First-principles data

## barium imide (BaNH) (P4/nmm)
HSE06 results
theoretical electronic band gap: 2.46 eV